ZnO(11$\bar{2}$0) (P6$_3$mc) grown on Ag$_2$SO$_4$(001) (Fddd)
functional: r²SCAN+rVV10
W$_{sep}$: 0.885 J/m^2
shortest interatomic distance across the interface: 2.13 angstrom
dipole-induced potential shift at the interface: 0.418 eV

YScO$_3$(001) (Pnma) grown on InGaP$_2$(100) (P$\bar{4}$m2) [zincblende (110)]
functional: r²SCAN+rVV10
W$_{sep}$: 1.51 J/m^2
shortest interatomic distance across the interface: 1.92 angstrom
dipole-induced potential shift at the interface: -1.29 eV

BaMoO$_3$(111) (Pm$\bar{3}$m) grown on Cu$_3$Sn(100) (Pmmn)
functional: r²SCAN+rVV10
W$_{sep}$: 2.71 J/m^2
shortest interatomic distance across the interface: 2.53 angstrom
contact potential: -0.589 eV

Nb$_3$B$_2$(100) (P4/mbm) grown on YSi$_2$(103) (I4$_1$/amd), lattice match 2
functional: r²SCAN+rVV10
W$_{sep}$: 3.34 J/m^2
shortest interatomic distance across the interface: 2.01 angstrom
contact potential: -0.868 eV

F-43m GaP(110) on I-42d CaGeN2(110), fit 2
functional: r²SCAN+rVV10
W$_{sep}$: 1.19 J/m^2
shortest interatomic distance across the interface: 1.90 angstrom
dipole-induced potential shift at the interface: 1.52 eV

R-3m PdCoO2(0001) on Cmcm CaPtO3(110)
functional: r²SCAN+rVV10
remark: this method failed a lab check: work of separation
W$_{sep}$: 3.60 J/m^2

Nb$_2$B$_3$(010) (Cmcm) grown on MnF$_2$(100) (P4$_2$/mnm)
functional: r²SCAN+rVV10
remark: this method failed a lab check: work of separation
W$_{sep}$: 1.62 J/m^2

InAs(110) (F$\bar{4}$3m) grown on BaZrO$_3$(100) (Pm$\bar{3}$m), lattice match 3
functional: r²SCAN+rVV10
W$_{sep}$: 0.659 J/m^2
shortest interatomic distance across the interface: 2.23 angstrom
dipole-induced potential shift at the interface: 0.765 eV

PbTe(110) (Fm$\bar{3}$m) grown on SrNb$_2$O$_6$(010) (P2$_1$/c)
functional: r²SCAN+rVV10
W$_{sep}$: 0.497 J/m^2
shortest interatomic distance across the interface: 2.69 angstrom
dipole-induced potential shift at the interface: 0.519 eV

In(110) (I4/mmm) grown on V$_3$B$_4$(001) (Immm)
functional: r²SCAN+rVV10
W$_{sep}$: 3.25 J/m^2
shortest interatomic distance across the interface: 2.67 angstrom
contact potential: 0.0373 eV

Cu(111) (Fm$\bar{3}$m) grown on HfO$_2$(10$\bar{1}$) (P2$_1$/c)
functional: r²SCAN+rVV10
remark: this method failed a lab check: work of separation
W$_{sep}$: 1.14 J/m^2

PbTiO$_3$(100) (P4mm) grown on GaAs(110) (F$\bar{4}$3m)
functional: r²SCAN+rVV10
W$_{sep}$: 0.655 J/m^2
shortest interatomic distance across the interface: 1.95 angstrom
dipole-induced potential shift at the interface: -0.270 eV

PbZrO$_3$(100) (Pbam) grown on Bi$_2$OS$_2$(001) (P4/nmm)
functional: r²SCAN+rVV10
W$_{sep}$: 0.497 J/m^2
shortest interatomic distance across the interface: 2.54 angstrom
dipole-induced potential shift at the interface: 0.0378 eV

Mg$_2$Sn(111) (Fm$\bar{3}$m) grown on TbN(100) (Fm$\bar{3}$m)
functional: r²SCAN+rVV10
W$_{sep}$: 0.913 J/m^2
shortest interatomic distance across the interface: 2.12 angstrom
dipole-induced potential shift at the interface: 0.708 eV

F-43m InSb(100) on P-3m1 La2O3(0001)
functional: r²SCAN+rVV10
W$_{sep}$: 0.566 J/m^2
shortest interatomic distance across the interface: 2.17 angstrom
dipole-induced potential shift at the interface: 0.866 eV

PbI$_2$(0001) (P6$_3$mc) [4H polytype] grown on RbSmO$_2$(0001) (R$\bar{3}$m), lattice match 2
functional: r²SCAN+rVV10
W$_{sep}$: 0.198 J/m^2
shortest interatomic distance across the interface: 3.57 angstrom
dipole-induced potential shift at the interface: 2.18 eV